Computed values

C on Ga's site in β-Ga2O3 (space group C2/m) (tetrahedral Ga site, charge +1, C relaxed off the site, no free-carrier scattering, 1e20 defects/cm³) was studied in PBEsol (partly with r2SCAN force constants) + T-matrix and Boltzmann transport (remark: the same calculation in r2SCAN missed its lab check on dopants that give free carriers; the defect's scattering is probably a little low; the longest shear waves are probably too slow), where its mean defect scattering rate of 1 THz phonons equals 0.94 ns⁻¹.
The point defect H_O in baddeleyite-type hafnia (threefold-coordinated O site, +1 charge state, free-carrier scattering neglected, defect concentration 1×10²⁰ cm⁻³) was studied in PBEsol (partly with r2SCAN force constants) + T-matrix and Boltzmann transport (remark: the same calculation in r2SCAN missed its lab check on dopants that give free carriers; the defect's scattering is probably a little low; the host's anharmonic force constants fit less well than usual), where its mean defect scattering rate of 1.5 THz phonons equals 1.2 ns⁻¹, its mean defect scattering rate of 2 THz phonons equals 4.3 ns⁻¹, its mean defect scattering rate of 3 THz phonons equals 18 ns⁻¹, its mean defect scattering rate of 4 THz phonons equals 26 ns⁻¹, its mean defect scattering rate of 6 THz phonons equals 44 ns⁻¹ and its mean defect scattering rate of 8 THz phonons equals 59 ns⁻¹.
Within HSE06 (partly with r2SCAN force constants) + T-matrix and Boltzmann transport, the point defect Sr_Al in alpha-aluminum oxide (defect charge -1, Sr in a relaxed off-site position, scattering by free carriers excluded, 1e20 defects per cm³) (remark: the same calculation in r2SCAN missed its lab check on dopants that give free carriers; the defect's scattering is probably a little low) is found to have a mean defect scattering rate of 2 THz phonons of 1.5 ns⁻¹, a mean defect scattering rate of 3 THz phonons of 20 ns⁻¹, a mean defect scattering rate of 4 THz phonons of 170 ns⁻¹, a mean defect scattering rate of 6 THz phonons of 150 ns⁻¹, a mean defect scattering rate of 8 THz phonons of 150 ns⁻¹ and a mean defect scattering rate of 12 THz phonons of 220 ns⁻¹.
The point defect Au_Mg in magnesium oxide (space group Fm-3m) (defect density 1e20 cm-3, +1 charge state, 2 unpaired spins, electron-phonon scattering not included) was studied in PBEsol (partly with r2SCAN force constants) + T-matrix and Boltzmann transport (remark: the same calculation in r2SCAN missed its lab check on dopants that give free carriers; the defect's scattering is probably a little low; leaves out scattering by the defect's spin or reorientation), where its mean defect scattering rate of 2 THz phonons equals 9.4 ns⁻¹, its mean defect scattering rate of 3 THz phonons equals 200 ns⁻¹, its mean defect scattering rate of 4 THz phonons equals 350 ns⁻¹, its mean defect scattering rate of 6 THz phonons equals 68 ns⁻¹, its mean defect scattering rate of 8 THz phonons equals 52 ns⁻¹ and its mean defect scattering rate of 12 THz phonons equals 150 ns⁻¹.